DFT results

Within HSE06 ΔSCF on r2SCAN+rVV10 geometries, a surface As atom (bonded to H, 2 Ga and In; 0.6 Å below the adsorbate-free surface's top heavy atom) beside reacted HBr (split into Br (on In) and H (on As)) on bare In0.5Ga0.5As(110) surface (coverage = 0.69/nm2) (remark: its lab check passed, but had no case like this; the alloy is an ordered stand-in; other products may be lower) is found to have an As 3d5/2 core-level shift with respect to the substrate line of 0.74 eV.

A Ga atom (bonded to 4 O; 3.14 Å from the defect) at interstitial H (charge -1; as a hydroxyl; nearest metals Zn at 2.2 Å, Zn at 2.4 Å, Zn at 2.5 Å, In at 3.0 Å and In at 3.1 Å) in amorphous 3:2:1 indium-gallium-zinc oxide was studied in DFT-r2SCAN (remark: not checked against measurements; a learned potential made the glass; the structure isn't a minimum in HSE06; it may ionize in a larger cell; metals trap two of the electrons, and in HSE06 such forms are almost never as stable as charge +1; without the cell's charged background, about 0.2 eV higher per unit of positive charge; with the core hole its sign may differ), where its Ga 1s BE shift (initial state only) vs. mean Ga BE of the defect-free film equals -0.18 eV and its change in the atom's initial-state Ga 1s binding energy on introducing the defect equals -0.16 eV.

Within DFT-HSE06, the calcium–nitrogen complex (Ca_Y–N_O) in C-type O3Y2 (most stable configuration of each charge state) (remark: the supercell may bias an open shell's anisotropy; not checked against measurements) is found to have a change in charged-state formation energy at EF = VBM, q = +1, hydrostatic ΔV/V = -1.5% of 60 meV, a change in charged-state formation energy at EF = VBM, q = +1, hydrostatic ΔV/V = +1.5% of -66 meV, a ΔEf at -2% biaxial strain in the (001) plane, lowest-energy defect orientation, q = +1, EF = E_VBM of -157 meV, a ΔEf at +2% biaxial strain in the (001) plane, lowest-energy defect orientation, q = +1, EF = E_VBM of -179 meV, a change in defect formation energy at -1% strain under uniaxial stress along [110] for charge state +1, most favorable orientation, Fermi level at the VBM of -67 meV and a change in defect formation energy at +1% strain under uniaxial stress along [110] for charge state +1, most favorable orientation, Fermi level at the VBM of -47 meV.

The band of the up-and-down vibration of H bonded to three Mo (mixed with the in-plane vibration of H bonded to three Mo; one mode per cell) at the reacting site before the step OMe* + H* → MeOH (earlier: MeOH dissociates at a bond to H) on clean (110) surface of molybdenum (lateral cell size 1.1 nm²) was studied in r2SCAN+rVV10, where its fraction of the band's vibrational character from the assigned motion equals 67 %.

Chromium substituting for yttrium in rhombohedral FOY was studied in DFT-HSE06 (remark: a charge may not be stable; the carriers may be the host's own; this method missed its lab check), where its q_min (lowest stable charge state) equals -3 e.

Within DFT-PBEsol, a single W adatom at an A step (with a square microfacet) of Zn(0001) (remark: the same calculation in r2SCAN+rVV10 missed its lab check on metal adatoms; the adatom is metastable, as it's lower once it enters or rearranges the surface; the adatom is partly embedded, or the surface buckles under it; probably depends on the cell's size) is found to have an adsorption energy at the base of the step, with respect to an isolated atom (negative means binding) of -5.703 eV.

Al on Si's site next to B on Si's site in Si2N2O in Cmc21 (in its lowest form at each charge) was studied in DD-r2SCAN (remark: the supercell may bias an open shell's anisotropy; not checked against measurements), where its slope of the defect formation energy versus biaxial strain in the (001) plane (tensile positive) for charge state 0 equals 55 meV/% and its slope of defect formation energy vs. axial tensile strain, uniaxial stress in the [100] direction, q = 0 equals 21 meV/%.

gaseous TaCl2(OH) (name: dichloro(hydroxo)tantalum) was studied in B2GP-PLYP-D3(BJ)//ωB97X-D3(BJ) (remark: not checked against measurements), where its vertical photodetachment energy of the anion in its rearranged form equals 1.42 eV.